compound & symmetry & functional & Al phonon band center [cm^-1] & Sb phonon band center [cm^-1] \\
\hline
AlSb & No. 136 & r2SCAN+rVV10 & 273 & 117 \\